* clean (110) facet of W, reaction Mo(NtBu)2(NMe2)2 → Mo(NtBu)(NMe2)2* + NtBu* (Mo(NtBu)2(NMe2)2 = bis(tert-butylimido)bis(dimethylamido)molybdenum) at a full inhibitor layer of butanal (bound by butanal → C4H7O* + ½ H2; 4.0 per nm²), less one molecule per cell,, cell footprint 1.48 nm²: r2SCAN+rVV10 (remark: not checked against measurements; a product has no bond to the surface, and might desorb) reaction energy (from the separated reactants to the adsorbed products) 0.05 eV
* low-density amorphous structure of InGaZnO4 at 4.75 grams per cubic centimetre, O atom (neighbours Ga at 1.77 Å (which has 4 O), Ga at 1.79 Å (4 O); 2.46 Å from the defect) at an O vacancy (charge 0; the missing O was bonded to 1 In, 2 Ga and 1 Zn; nearest metals Ga at 1.6 Å, In at 2.1 Å, Ga at 2.2 Å, Zn at 2.5 Å and Ga at 2.9 Å): HSE06 ΔSCF on r2SCAN geometries (remark: not checked against measurements; a learned potential made the glass) core-level O 1s binding-energy shift (relative to its element's mean in the defect-free film) -0.97 eV
* α-cristobalite SiO2(101) with 4.9 single silanols per nm², C atom (in C9H23HfN3; bonded to 3 H and C; one of 3 alike) of the adsorbed product of the step O-Hf(NEtMe)3* + H → O-Hf(NEtMe)2(NMeCHMe)* + H2 (earlier: Hf(NEtMe)4 binds at O-H and loses NEtMe as HNEtMe), coverage 0.61 per nm²: HSE06 ΔSCF on r2SCAN+rVV10 geometries (remark: not checked against measurements; the product may have lower forms) core-level C 1s binding-energy shift (relative to C bonded to 3 H and C in gaseous Hf(NEtMe)4) -0.03 eV
* In cluster with 3 atoms on Ru(0001), most stable cluster geometry obtained, surface reaction not included: r2SCAN+rVV10 (remark: this method missed its lab check; the program warned about an electronic state) binding energy per atom against isolated adatoms (positive if bound) 0.11 eV, energy to detach one atom as an isolated adatom 0.26 eV, binding energy per atom against free atoms (positive if bound) 3.63 eV